Calculated properties

non-crystalline InGaZnO₄ formed by cooling at 270 kelvin per picosecond, In atom (with a share of the trapped electrons; neighbours O at 2.11, 2.20 and 2.20 Å; nearest metal Zn at 2.87 Å; 3.75 Å from the defect) at an O vacancy holding one H (charge -1; as H on metal; the missing O was bonded to 1 In and 2 Ga; nearest metals Ga at 1.7 Å, Ga at 1.8 Å, In at 2.5 Å, Ga at 3.4 Å and Zn at 3.4 Å) by r²SCAN (remark: not checked against measurements; a learned potential made the glass; metals trap two of the electrons, and in HSE06 such forms are almost never as stable as charge +1; includes a lasting rearrangement of the glass; without the cell's charged background, about 0.2 eV higher per unit of positive charge; with the core hole its sign may differ) → initial-state chemical shift of the In 1s binding energy from its mean in the defect-free film 0.53 eV, initial-state indium 1s core-electron binding energy minus that of the same atom without the defect 0.37 eV